First-principles data

When a neutral W-on-Si antisite (next to 2 Mo, 5 Si and 3 Ta) in monoclinic TaWMoSi6 (space group #8) (27-atom host supercell, chemical potentials taken from the elemental phases) is calculated with PBEsol, the defect formation enthalpy ΔH_f is 3.12 eV.
When monoclinic Al3GaP4 (space group #6) is calculated with r²SCAN, the average distance from Al to its 4 nearest neighbors is 2.370 angstrom.
We ran rev-vdW-DF2 on a neutral Te vacancy defect (site 3 of 3) in trigonal Nb2W2Se5Te3 (space group #156) (36-atom host supercell, chemical potentials taken from the elemental phases) and found that its defect formation enthalpy ΔH_f is 2.79 eV.
We ran r2SCAN+D3(BJ) on a sheet of InTeI (space group P21/c) (1 layer) and found that its ionisation energy is 6.07 eV.
We ran PBEsol on the (11-20) trigonal MgCdTe2 surface (space group #156) (6.9 Å slab) and found that its surface energy per unit area is 0.31 J m-2.
We ran PBEsol on the (11-20) surface of HgMg3S2Se2 (space group P3m1) (6.2 Å film) and found that its surface energy per unit area is 0.47 J m-2.
When a (10-11) slab of hexagonal diamond (C) (H-terminated 16.4 Å slab) is calculated with r²SCAN, the E_vac − E_CBM is 0.44 eV.
We ran PBEsol on CdZnS2 (space group P3m1) and found that its unit-cell edge length a is 3.937 angstrom and its c is 13.07 angstrom.
We ran PBE on orthorhombic V4Co2Ni2SiGe3 (space group #42) and found that its formation energy per atom is -0.33 eV atom⁻¹.
When cubic Cu4OS (space group #215) is calculated with LDA, the electron effective mass is 0.18 m_e.
When the (110) B1 TaC surface (11.0 Å slab) is calculated with r²SCAN (remark: doubtful: it includes the strain energy of another functional's geometry), the surface energy per unit area is 3.40 J m-2. Experiment gives TaC (phase not stated) a mean surface energy of 1.29 J/m² (1373 K).
We ran PBEsol on a (001)-oriented film of InCl (about 9 Å thick, with silver in place of the outermost indium) and found that its nearest-neighbor distance averaged over all atoms is 2.627 angstrom, its thickness between the outermost atoms is 6.448 angstrom and its minimum distance d_min from a substitution site to any atom in the rest of the slab is 2.589 angstrom.
When monoclinic InAlO3 (space group #8) is calculated with PBE+D3 (remark: doubtful: it includes the strain energy of another functional's geometry), the formation energy per atom is -2.16 eV atom⁻¹.
We ran PBEsol on Bi2P2S3 (space group C2/m) (remark: doubtful: the cells may differ in a second way, such as a distortion that only some of them made, so their differences needn't come from the stated change) and found that its volume per atom is 21.2 Å^3/atom.
We ran PBE on the (11-20) surface of EuGe2 (space group P6/mmm) (6.6 Å film) and found that its work function Φ is 3.79 eV.
We ran PBEsol on orthorhombic GeSi5 (space group #44) and found that its formation energy per atom is 0.01 eV atom⁻¹.